kesterite Cu2MgSe4Sn by HSE06 -> calculated gap between filled and empty levels 1.095 eV
Al5Ru8Ti3 (space group I4mm), Zn on the Al site (Zn_Al) (site 1 of 5), 1 in every 10 substituted by r²SCAN+D3(BJ) -> substitution energy 1.81 eV
O4TaV (space group I4_1md), neutral vacancy on the O sublattice (v_O) (next to 2 Ta and 1 V), 36-atom simulation cell by LC-ωPBE -> calculated widest gap near the Fermi level 5.628 eV, calculated gap between filled and empty levels 5.628 eV, net spin moment of the cell 14 μB, largest spin moment on one atom 2.182 μB
BaN3W (space group P1), O on the N site (O_N) (site 5 of 6), 1 in every 18 substituted by PBEsol -> substitution energy -2.93 eV
Cs2Li2Se4Zr (space group C222), neutral vacancy on the Li sublattice (V_Li) (site 2 of 2), relative to the pure elements, supercell of 36 atoms by GAM (remark: doubtful: it includes the strain energy of another functional's geometry) -> formation energy 2.39 eV
InAsO4 (space group Cmcm), neutral O vacancy (3-fold site), 36-atom cell, from the pure elements by PBEsol -> formation energy 2.96 eV
AuC2SiTa4(11-20) slab (space group P-6m2), d_slab = 4.8 Å by SOGGA -> density of states within about 0.2 eV of the Fermi level 0.468 states/eV per atom
NbS8Sn3 (space group P2/m), free-standing 2D crystal, 2L by HSEsol (remark: doubtful: the cells may differ in a second way, such as a distortion that only some of them made, so their differences needn't come from the stated change) -> density of states within about 0.2 eV of the Fermi level 0.134 states/eV per atom
Ag6ClF3Mo2O7 (space group P3m1), H on the O site (H_O) (site 2 of 3), 1 in every 14 substituted by r²SCAN+rVV10 -> net spin moment of the cell 1 μB, largest spin moment on one atom 0.471 μB
NScZr4 (space group P-1), neutral Zr self-interstitial (Zr_i), 36-atom simulation cell by r²SCAN+SOC -> density of states within about 0.4 eV of the Fermi level 0.840 states/eV per atom
AsBiLa4Se2 (space group P2/m), neutral As self-interstitial (As_i), 32-atom simulation cell by HISS -> density of states within about 0.4 eV of the Fermi level 0.325 states/eV per atom
YbCr2Si2 (space group I4/mmm), Lu substituting for Yb, 1 in 5 by PBEsol+SOC (remark: 4f moments left out) -> density of states within about 0.4 eV of the Fermi level 0.885 states/eV per atom, net spin moment of the cell 2.462 μB, largest spin moment on one atom 0.255 μB, largest orbital moment on one atom, in size 0.002 μB
AlCuTi6 (space group P-6m2) by rVV10 -> density of states within about 0.4 eV of the Fermi level 1.319 states/eV per atom
ZrSn3S8 (space group P3m1), In substituting for Sn (site 1 of 3), 1 in 9 by r²SCAN+D3(BJ) -> lattice constant a 3.666 Å, lattice constant c 23.62 Å, mean distance from the doped site to its 6 nearest neighbours 2.614 Å, change in volume per atom -0.504 %
Al7Ba2Zn (space group P-4m2), neutral vacancy on the Ba sublattice (V_Ba), relative to the pure elements, supercell of 40 atoms by PBEsol (remark: doubtful) -> formation energy 3.52 eV
Ba4CaF10 (space group I4/m), (101) surface, 10.2 Å film by r²SCAN+SOC (remark: doubtful: it includes the strain energy of another functional's geometry) -> surface energy 0.59 J/m²
Ba2LaRuS6 (space group Fm-3m) by SevenNet-l3i5 (machine-learned potential) (remark: not the ground state) -> volume 26.5 Å³ per atom
Hf5RhSb2 (space group I4/mcm) by PET-MAD-S 1.6 (machine-learned potential) -> lowest optical phonon at the zone centre (negative if imaginary) 47.94 cm⁻¹
Cu11Hf4Ni (space group Cm) by HSE06 (remark: doubtful: it includes the strain energy of another functional's geometry) -> formation energy -0.11 eV per atom
Cd8S2Se5Te (space group Cm), neutral antisite Te on the Se sublattice (Te_Se) (site 5 of 5), relative to the pure elements, supercell of 32 atoms by r2SCAN -> formation energy 0.54 eV
CrN5Ti2Zr2(110) slab (space group I4mm), d_slab = 4.4 Å by HSE06 (remark: not the ground state) -> calculated band gap 0.00 eV
CuHf6Zn5 (space group C2/m), neutral vacancy on the Hf sublattice (V_Hf) (next to 1 Cu and 7 Zn), 24-atom simulation cell by r2SCAN -> mean outward shift of the defect site's first shell of neighbours -0.371 Å, largest shift of a host atom 0.486 Å
CaRuO4 (space group I41/amd), Mg substituting for Ca, 1 in 6 by r2SCAN -> net spin moment of the cell 0.000 μB, largest spin moment on one atom 0.895 μB
GeSb3Zr5 (space group P6_3/mcm), Ga on the Ge site (Ga_Ge), 1 in every 4 substituted by optPBE-vdW -> density of states within about 0.4 eV of the Fermi level 0.479 states/eV per atom